Computed values

TiN(111) with a mixed O/OH termination (O:OH = 2:1) filling all sites of the next N layer, C atom (in C5H9N2, which has no bond to the surface; bonded to H and 2 N) of reacted 1,3-dimethylimidazol-2-ylidene (turned into C5H9N2 (with H from the slab, with no bond to the surface)), 1.08 nm⁻² coverage; r²SCAN ΔSCF on r²SCAN+rVV10 geometries (remark: not checked against measurements; an idealized termination; other products may be lower); initial-state part of the C 1s shift (relative to C bonded to 2 N in gaseous IMe, after adding the adsorbate-free surface's work function) 3.86 eV
amorphous HfO2 with 6.7 OH per nm², C atom (bonded to H and 2 N; C-N 1.33 to 1.35 Å) of intact adsorbed 1,2,4-triazole, coverage 0.84 per nm²; r²SCAN ΔSCF on r²SCAN+rVV10 geometries (remark: not checked against measurements; one small patch, and a learned potential made the glass); initial-state part of the C 1s shift (relative to C bonded to H and 2 N in gaseous triazole, 1.32 and 1.36 Å from its heavy neighbours) 0.63 eV
SiO₂/4H-SiC(112̄0) stack, C atom (bonded to 4 Si at 1.82 to 1.88 Å; 1.8 Å from the defect's centre; 2.3 Å into the 4H-SiC from the interface) at a Si dangling bond (backed by three C) (charge 0; spin moment 1 μB; 0.8 Å into the 4H-SiC from the interface) in a stack; PBEsol ΔSCF on HSE06 geometries (remark: atoms' shifts narrowly missed their lab check; one small model of the interface); ΔE_init(C 1s) relative to the mean binding energy inside defect-free 4H-SiC -0.21 eV; final-state shift ΔE_final(C 1s) vs. the mean line inside defect-free 4H-SiC 0.08 eV
bare α-Al2O3(0001), C atom (in C2H3O2; bonded to 2 O and C) of reacted acetic acid (split into C2H3O2 (on Al) and H (on O)), coverage 0.73 per nm²; r²SCAN ΔSCF on r²SCAN+rVV10 geometries (remark: not checked against measurements; other products may be lower); initial-state C 1s binding energy shift with respect to C bound to 2 O and another C in gaseous AcOH 0.17 eV
bare Co(0001), C atom (in C5H5Mg; bonded to H, 2 C and Mg; one of 5 alike) of reacted MgCp2 (split into C5H5Mg (on Co) and C5H5 (on Co)), coverage 1.19 per nm²; r²SCAN ΔSCF on r²SCAN+rVV10 geometries (remark: not checked against measurements; other products may be lower); initial-state part of the C 1s shift (relative to C bonded to H, 2 C and Mg in gaseous MgCp2, after adding the adsorbate-free surface's work function) 1.12 eV
HZO in Pc, No. 7, Al-C pair (Al_Zr–C_O), polar orthorhombic phase, Hf and Zr in alternate (001) planes, charge +3, on the O site with 2 Zr at 2.04 to 2.16 Å and 1 Hf at 2.13 Å, atom: C with 2 O at 1.29 to 1.31 Å and 1 Al at 1.96 Å, part of the defect; r²SCAN ΔSCF (remark: such values missed their lab check); initial-state component of the C 1s XPS chemical shift, referenced to carbon substituting for oxygen in the -2 charge state 7.34 eV
clean Ir(111) surface, C atom (in C14H17Ru; bonded to 3 H and C; 4.9 Å above the adsorbate-free surface's top heavy atom) of reacted Ru(EtCp)2 (split into C14H17Ru (on Ir) and H (on Ir)), 0.98 nm⁻² coverage; r²SCAN ΔSCF on r²SCAN+rVV10 geometries (remark: not checked against measurements; other products may be lower); initial-state part of the C 1s shift (relative to C bonded to 3 H and C in gaseous Ru(EtCp)2, after adding the adsorbate-free surface's work function) 1.96 eV
bare Ge(100), with buckled dimers (p(2×2)), C atom (in CO; bonded to O, and to Ge of the surface) of reacted Mo(CO)6 (split into C5MoO5 (on Ge) and CO (on Ge)), coverage 0.78 per nm²; r²SCAN ΔSCF on r²SCAN+rVV10 geometries (remark: not checked against measurements; other products may be lower); initial-state part of the C 1s shift (relative to C bonded to O and Mo in gaseous hexacarbonylmolybdenum) 1.07 eV
Ru(0001) slab with an ordered (2×2) overlayer of O adatoms in threefold hcp positions (¼ monolayer), C atom (in C6H14NSi; bonded to 3 H and C; one of 4 alike) of reacted SiH3(NiPr2) (split into C6H14NSi (on O and Ru) and 3 × H (on Ru)), 0.99 nm⁻² coverage; r²SCAN ΔSCF on r²SCAN+rVV10 geometries (remark: not checked against measurements; other products may be lower); C 1s core-level shift in the initial-state approximation (referenced to C bonded to 3 H and C in gas-phase SiH₃(NiPr₂), with the pre-adsorption work function added) 0.75 eV
hydroxylated hexagonal La2O3(0001), with 10.0 OH per nm², C atom (in C6H16HfN2; bonded to 3 H and N; one of 2 alike) of the adsorbed product of the step O-H* + O-Hf(NEtMe)3* → (O)2Hf(NEtMe)2* + HNEtMe (earlier: Hf(NEtMe)4 binds at O-H and loses NEtMe as HNEtMe), coverage 0.83 per nm²; r²SCAN ΔSCF on r²SCAN+rVV10 geometries (remark: not checked against measurements; one of several forms of this termination; the surface is metastable, as it has a lower form; the product may have lower forms); C 1s BE shift due to initial-state effects, relative to C coordinated by 3 H and N in gas-phase TEMAH -0.91 eV
clean Cu(111) surface, C atom (bonded to 4 C) of intact adsorbed tBuCOOH, 1.14 nm⁻² coverage; r²SCAN ΔSCF on r²SCAN+rVV10 geometries (remark: not checked against measurements); initial-state part of the C 1s shift (relative to C bonded to 4 C in gaseous tBuCOOH, after adding the adsorbate-free surface's work function) 1.04 eV
4H-silicon carbide, Ge-H pair (Ge_Si–Hᵢ), 4H polytype, charge +1, on the Si site with 4 C at 1.89 to 1.90 Å, atom: C with 1 H at 1.11 Å, 3 Si at 1.93 to 2.03 Å and 1 Ge at 2.04 Å, 1.1 Å from the defect; r²SCAN ΔSCF (remark: such values missed their lab check); initial-state component of the carbon 1s XPS chemical shift, referenced to the same crystallographic site in the defect-free host 1.52 eV; final-state relaxation contribution to the C 1s BE shift from the perfect-lattice value at the same site -0.05 eV
clean Mo(110) surface, C atom (bonded to 3 H and C; one of 3 alike) of intact adsorbed NEt3, 0.89 nm⁻² coverage; r²SCAN ΔSCF on r²SCAN+rVV10 geometries (remark: not checked against measurements); initial-state part of the C 1s shift (relative to C bonded to 3 H and C in gaseous NEt3, after adding the adsorbate-free surface's work function) 1.79 eV
bare Si₀.₅Ge₀.₅(100) in the p(2×2) buckled-dimer reconstruction, C atom (bonded to H, N and C; one of 2 alike) of intact adsorbed pyridine, 0.82 nm⁻² coverage; r²SCAN ΔSCF on r²SCAN+rVV10 geometries (remark: not checked against measurements; one random arrangement of the alloy); initial-state part of the C 1s shift (relative to C bonded to H, N and C in gaseous pyridine) 2.19 eV
bare (110) face of NiAl, C atom (bonded to 3 H and C) of intact adsorbed HNEtMe, 1.08 nm⁻² coverage; r²SCAN ΔSCF on r²SCAN+rVV10 geometries (remark: not checked against measurements); initial-state part of the C 1s shift (relative to C bonded to 3 H and C in gaseous HNEtMe, after adding the adsorbate-free surface's work function) 1.62 eV
bare (101̄0) face of AlN, C atom (bonded to 2 O, and to N of the surface) of intact adsorbed CO2, 1.08 nm⁻² coverage; r²SCAN ΔSCF on r²SCAN+rVV10 geometries (remark: not checked against measurements); initial-state contribution to the C 1s core-level shift relative to C bonded to 2 O in gas-phase CO₂ -0.21 eV
clean Rh(111) surface, C atom (bonded to 3 H and C) of intact adsorbed EtSH, 1.01 nm⁻² coverage; r²SCAN ΔSCF on r²SCAN+rVV10 geometries (remark: not checked against measurements; at best metastable, as a reacted form is lower); initial-state part of the C 1s shift (relative to C bonded to 3 H and C in gaseous EtSH, after adding the adsorbate-free surface's work function) 1.31 eV
β-gallium oxide, C-C pair (C_O–C_O), charge -2, on the O site with 3 Ga at 1.84 to 1.94 Å, atom: C with 1 C at 1.58 Å and 3 Ga at 1.91 to 1.96 Å, part of the defect; r²SCAN ΔSCF (remark: such values missed their lab check); initial-state C 1s binding-energy shift with respect to the C interstitial with charge +4 -9.43 eV
hydrogen-passivated Si(100)-2×1 surface with a single H on every dimer atom, C atom (in COS; bonded to O and S, and to Si of the surface) of reacted COS (inserted into a surface Si-Si bond), 0.85 nm⁻² coverage; r²SCAN ΔSCF on r²SCAN+rVV10 geometries (remark: not checked against measurements; other products may be lower); initial-state part of the C 1s shift (relative to C bonded to O and S in gaseous COS) -1.16 eV
clean C54-TiSi₂(001) slab, C atom (bonded to 3 H and Si; one of 3 alike) of intact adsorbed SiMe3Cl, 0.64 nm⁻² coverage; r²SCAN ΔSCF on r²SCAN+rVV10 geometries (remark: not checked against measurements; the thin slab distorts; the surface is metastable, as it has a lower form; at best metastable, as a reacted form is lower); initial-state part of the C 1s shift (relative to C bonded to 3 H and Si in gaseous SiMe3Cl, after adding the adsorbate-free surface's work function) 0.89 eV
dehydrated amorphous SiO₂ with strained, exposed Si sites and 1.4 free OH/nm², C atom (in CO; bonded to O, and to O and Si of the surface) of reacted CO (inserted into a surface Si-O bond), 0.69 nm⁻² coverage; r²SCAN ΔSCF on r²SCAN+rVV10 geometries (remark: not checked against measurements; one small patch, and a learned potential made the glass; the surface is metastable, as it has a lower form; other products may be lower); initial-state contribution to the C 1s core-level shift relative to C bonded to O in gas-phase CO 1.25 eV
bare, unpassivated NiSi(010) (space group No. 62, Pnma setting, b shortest), C atom (bonded to 3 H and N; one of 4 alike) of intact adsorbed SiH2(NMe2)2, 0.89 nm⁻² coverage; r²SCAN ΔSCF on r²SCAN+rVV10 geometries (remark: not checked against measurements; the thin slab distorts; the surface is metastable, as it has a lower form); initial-state part of the C 1s shift (relative to C bonded to 3 H and N in gaseous SiH2(NMe2)2, after adding the adsorbate-free surface's work function) 1.41 eV
bare (101̄0) face of GaN, C atom (bonded to 2 C and N) of intact adsorbed aniline, 1.01 nm⁻² coverage; r²SCAN ΔSCF on r²SCAN+rVV10 geometries (remark: not checked against measurements); initial-state part of the C 1s shift (relative to C bonded to N and 2 C in gaseous aniline) 1.72 eV
clean W(110) surface, C atom (in C2H5Al; bonded to 2 H, C and Al) of reacted AlEt3 (split into C2H5Al (on W) and 2 × C2H5 (on W)), 0.88 nm⁻² coverage; r²SCAN ΔSCF on r²SCAN+rVV10 geometries (remark: not checked against measurements; other products may be lower); initial-state part of the C 1s shift (relative to C bonded to 2 H, C and Al in gaseous AlEt3, after adding the adsorbate-free surface's work function) 1.18 eV
bare CoSi2(111), ending in a Si-Co-Si trilayer, C atom (bonded to 3 H and Si; one of 2 alike) of intact adsorbed SiMe2(NMe2)2, coverage 0.91 per nm²; r²SCAN ΔSCF on r²SCAN+rVV10 geometries (remark: not checked against measurements); initial-state part of the C 1s shift (relative to C bonded to 3 H and Si in gaseous SiMe2(NMe2)2, after adding the adsorbate-free surface's work function) 2.48 eV